an O vacancy near the interface of SiO2 on the polar faces of 4H-SiC, 5.3 Å into the amorphous SiO2 from interface 2, the C face, (000-1), of 4H-SiC against SiO2, at a site bonded to 2 Si by DFT-HSE06 (remark: one site in one model; one charge is only metastable; this method missed its lab check) -> +1/0 trap level above the valence band edge of 4H-SiC -0.17 eV, +1/0 defect level measured down from the conduction-band bottom of 4H-SiC 3.31 eV, E(+1/0) − EV, with EV of amorphous SiO2 1.98 eV, (+1/0) charge transition level below the CBM of amorphous SiO2 5.49 eV